Computed values

Q: What does r2SCAN+rVV10 give for F2 adsorbed on bare Mo(110) (coverage 0.89 per nm², reacted: split into 2 × F (on Mo), 1 F-F bond opened)?
A: The minimum F-Mo distance between adsorbate F and surface Mo is 2.12 Å.